| Compound | Case | Theory | Remark | Result |
|---|---|---|---|---|
| zinc-blende-type GaN alloyed with Sr and Ge at cation fractions of 8.33% and 8.33%, respectively | unstressed, disorder represented by a single Ga$_{40}$Sr$_{4}$Ge$_{4}$N$_{48}$ quasirandom cell | PBEsol | not checked against measurements | lattice constant a 4.574 Å |
| (110) MgF$_{2}$ surface | reaction MgI* + F* + HI(g) → MgI2* + HF(g) at a top Mg atom (originally bonded to 5 F), lateral cell area of 1.58 nm² | HSE06-D3(BJ)//r²SCAN+rVV10 | not checked against measurements; a state may be metastable | reaction energy of the ligand's uptake 0.94 eV |